Computed values

BLYP gives LiTcF₆ [Fm3̄m, no. 225] a density of states N(E) averaged over approximately E_F ± 0.4 eV of 0.994 states/eV per atom.
DFT (LDA) predicts that a neutral U vacancy in UGeTe [I4/mmm, no. 139] (periodic cell with 30 atoms) has a density of states N(E) averaged over approximately E_F ± 0.4 eV of 1.958 states/eV per atom, a spin polarisation of the electronic states near the Fermi level of 58.73 %, a total magnetization of the cell of 13.2 μ_B and a largest single-site spin moment (m_max) of 1.494 μ_B.
DFT (LDA) predicts that a neutral As vacancy in Y₄GaAsS₂ [P2/m, no. 10] (periodic cell with 32 atoms) has a density of states N(E) averaged over approximately E_F ± 0.4 eV of 0.400 states/eV per atom.
DFT-r2SCAN predicts that a neutral N vacancy (next to 2 Hf, 1 Ti and 3 Zr) in HfZr₄TiN₆ [Pm, no. 6] (periodic cell with 24 atoms) has a density of states N(E) averaged over approximately E_F ± 0.4 eV of 0.354 states/eV per atom.
DFT-r2SCAN predicts that BaLa3Sr4Zn2 [Amm2] has a density of states N(E) averaged over approximately E_F ± 0.4 eV of 1.125 states/eV per atom and a mixing energy relative to Ba₂Sr₂Zn and La₂Sr₂Zn in the I4/mmm structure of 9.412 meV/atom.
DFT-r2SCAN gives MgGa₈ [I4/mmm, no. 139] a density of states N(E) averaged over approximately E_F ± 0.4 eV of 0.364 states/eV per atom and a Γ-point frequency of the computational cell's topmost phonon branch of 206.3 cm-1.
MS1 predicts that TiNiAs [Pnma, no. 62] has a density of states N(E) averaged over approximately E_F ± 0.4 eV of 0.651 states/eV per atom.
DFT (LDA) predicts that a B-on-C substitution in cubic Ti₂C (doped with 25% boron) has a density of states N(E) averaged over approximately E_F ± 0.4 eV of 0.638 states/eV per atom.
DFT-HSE06 predicts that a Si-on-Nb substitution (next to 5 Au and 9 Nb) in Nb₃Au₂ [I4/mmm, no. 139] (doped with 6.67% silicon) has a density of states N(E) averaged over approximately E_F ± 0.4 eV of 0.489 states/eV per atom.
DFT-r2SCAN predicts that a neutral Sc-on-Hf antisite in Sc2HfTaC4 [P2/m] (32-atom cell) has a density of states N(E) averaged over approximately E_F ± 0.4 eV of 0.357 states/eV per atom.
DFT-PBEsol predicts that Pd₂Ni [C2/m, no. 12] has a density of states N(E) averaged over approximately E_F ± 0.4 eV of 1.549 states/eV per atom, a spin polarisation of the electronic states near the Fermi level of -46.17 % and a largest single-site spin moment (m_max) of 0.881 μ_B.
mBEEF predicts that tetragonal MoGe₂ has a density of states N(E) averaged over approximately E_F ± 0.4 eV of 0.198 states/eV per atom.
HISS gives SrPd₂Al [R3̄m, no. 166] a density of states N(E) averaged over approximately E_F ± 0.4 eV of 0.362 states/eV per atom.
optB88-vdW predicts that MgLaPd₂Ga [I4̄m2, no. 119] has a density of states N(E) averaged over approximately E_F ± 0.4 eV of 0.593 states/eV per atom.
DFT-r2SCAN predicts that a Sb-on-Sn substitution (6-fold site) in LaRuSn₃ [I4mm, no. 107] (1 of 15 replaced) has a density of states N(E) averaged over approximately E_F ± 0.4 eV of 0.410 states/eV per atom.
v2-sregTM gives Sc₃Co₂Si₃ [Cmcm, no. 63] a density of states N(E) averaged over approximately E_F ± 0.4 eV of 0.674 states/eV per atom.
DFT (LDA) predicts that Pb substituting for In in Mg2RuIn [P63/mmc] (1 in 8) has a density of states N(E) averaged over approximately E_F ± 0.4 eV of 0.557 states/eV per atom.
DFT-HSE06 gives a neutral Ru antisite on the Al site (site 3 of 6) in WRuCu₂Al₆ [Amm2, no. 38] (periodic cell with 30 atoms) a density of states N(E) averaged over approximately E_F ± 0.4 eV of 0.312 states/eV per atom.
DFT-PBEsol gives UPdCu₄ [F4̄3m, no. 216] (remark: doubtful: the average over energy may be far from the value at the Fermi level itself, and can even change the other way) a density of states N(E) averaged over approximately E_F ± 0.4 eV of 1.979 states/eV per atom.
DFT-r2SCAN gives Ti₂NbCo₈Al [Fmmm, no. 69] (remark: doubtful: the average over energy may be far from the value at the Fermi level itself, and can even change the other way) a density of states N(E) averaged over approximately E_F ± 0.4 eV of 0.872 states/eV per atom.
DFT-PBEsol predicts that a neutral Cu antisite on the Zr site in ZrCuGaGe [P4/nmm, no. 129] (periodic cell with 32 atoms) has a density of states N(E) averaged over approximately E_F ± 0.4 eV of 0.465 states/eV per atom.
DFT-HSE06 gives WGe₂ [I4/mmm, no. 139] a density of states N(E) averaged over approximately E_F ± 0.4 eV of 0.159 states/eV per atom.
DFT-PBEsol predicts that Hf₂V₃Pt [R3̄m, no. 166] has a density of states N(E) averaged over approximately E_F ± 0.4 eV of 0.870 states/eV per atom.
DFT-r2SCAN gives a Pb-on-Ca substitution in CaYSe₂ [P4/mmm, no. 123] (1 of 8 replaced) a density of states N(E) averaged over approximately E_F ± 0.4 eV of 0.307 states/eV per atom.
DFT-HSE06 predicts that La6Rh2CoPt [R3] has a density of states N(E) averaged over approximately E_F ± 0.4 eV of 0.559 states/eV per atom.
DFT-PBEsol gives NbAu4Ag [P4/mmm] a density of states N(E) averaged over approximately E_F ± 0.4 eV of 0.494 states/eV per atom.
OFR2 gives Zr₄N₃ [I4/mmm, no. 139] a density of states N(E) averaged over approximately E_F ± 0.4 eV of 0.485 states/eV per atom.
DFT-PBEsol gives a Mg-on-Cu substitution in Pt₇Cu [Fm3̄m, no. 225] (1 of 4 replaced) a density of states N(E) averaged over approximately E_F ± 0.4 eV of 1.087 states/eV per atom.
MVS gives Sc₃Ru₃Ge₂Si [P6̄2m, no. 189] a density of states N(E) averaged over approximately E_F ± 0.4 eV of 0.291 states/eV per atom.
r²SCAN+rVV10 predicts that Sr substituting for Ca (20-fold site) in Ca3PtNi8 [R-3m] (1 in 9) has a density of states N(E) averaged over approximately E_F ± 0.4 eV of 0.827 states/eV per atom, a spin polarisation of the electronic states near the Fermi level of -50.44 %, a total magnetization of the cell of 9.392 μ_B and a largest single-site spin moment (m_max) of 0.522 μ_B.
r²SCAN+SOC gives a neutral native Ga interstitial in Ba₂Mg₂Ga [C2/c, no. 15] (periodic cell with 40 atoms) a density of states N(E) averaged over approximately E_F ± 0.4 eV of 0.607 states/eV per atom.
HSEsol predicts that a Zr-on-Ti substitution in TiCuAl₅ [R3m, no. 160] (1 of 4 replaced) has a density of states N(E) averaged over approximately E_F ± 0.4 eV of 0.450 states/eV per atom.